Simulation summary

With r²SCAN, we obtain for Y6Co2In (Immm) a formation energy per atom of -0.23 eV per atom.

Calculations on TlFeF6 (#148) with HSE06 yield a formation energy per atom of -2.26 eV per atom.

With vdW-DF-cx, we obtain for TbAl2Si2 (#164) a formation energy per atom of -0.41 eV per atom.

Calculations on SrZn2Sb2 (#139) with r²SCAN yield a formation energy per atom of -0.52 eV per atom.

Calculations on CsNdZnTe3 (Cmcm) with r²SCAN yield a formation energy per atom of -1.33 eV per atom.

With r²SCAN, we obtain for Mg2ScSbO6 (#146) a formation energy per atom of -2.75 eV per atom.

With HSE06, we obtain for Lu3Au3Bi4 (I-43d) a formation energy per atom of -0.64 eV per atom.

Calculations on Sr2CuGa7 (#99) with r²SCAN yield a formation energy per atom of -0.45 eV per atom.

Calculations on shirokshinite (KNaMg2Si4O10F2) with r²SCAN yield a formation energy per atom of -3.09 eV per atom.

With r2SCAN+rVV10, we obtain for Ra2MgO3 (#71) a formation energy per atom of -2.55 eV per atom.

With rev-vdW-DF2, we obtain for AlS (#194) a formation energy per atom of -0.96 eV per atom.

Calculations on HfTe3 (#11) with rev-vdW-DF2 yield a formation energy per atom of -0.62 eV per atom.

With r²SCAN, we obtain for LiTi4N5 (C2/m) a formation energy per atom of -1.78 eV per atom.

Calculations on KPd4F12 (Im-3) with r²SCAN yield a formation energy per atom of -1.64 eV per atom.

With HSEsol, we obtain for zinc-blende GaAs (F-43m) a formation energy per atom of -0.45 eV per atom. Experiment gives GaAs (F-43m) a formation enthalpy of -71 kJ/mol, or -0.368 eV/atom (298 K).

Calculations on Sc2Zr3N4 (#164) with r²SCAN yield a formation energy per atom of -1.79 eV per atom.

Calculations on BaZn2Si2O7 (#63) with r²SCAN yield a formation energy per atom of -2.68 eV per atom.

With r2SCAN+rVV10, we obtain for Pt7Cu5 (Pmm2) a formation energy per atom of -0.13 eV per atom.

Calculations on U2Ni3Si6 (#65) with r²SCAN yield a formation energy per atom of -0.59 eV per atom.

With r2SCAN+U, we obtain for SrCaMnTiO6 (#28) a formation energy per atom of -2.98 eV per atom.

Calculations on Sc5As2 (#15) (no spin) with r²SCAN yield a formation energy per atom of -0.91 eV per atom.

With r2SCAN+rVV10, we obtain for Ag4TeS5 (#2) a formation energy per atom of -0.03 eV per atom.

With r²SCAN, we obtain for WSi (#129) a formation energy per atom of -0.22 eV per atom.

With r2SCANh, we obtain for CdAl4P4Se (#160) a formation energy per atom of -0.74 eV per atom.